Simulation summary

Within HSE06 on r2SCAN geometries, an O atom (bonded to 2 In and 1 Zn; 2.68 Å from the defect) at interstitial H (charge -1; as a hydroxyl; nearest metals Zn at 2.4 Å, Zn at 2.5 Å, In at 2.7 Å, In at 2.8 Å and Ga at 3.2 Å) in amorphous InGaZnO4 (cooled at 270 K/ps) (remark: such values missed their lab check; a learned potential made the glass; metals trap two of the electrons, and in HSE06 such forms are almost never as stable as charge +1) is found to have a ¹⁷O quadrupolar coupling constant C_Q of 4.62 MHz.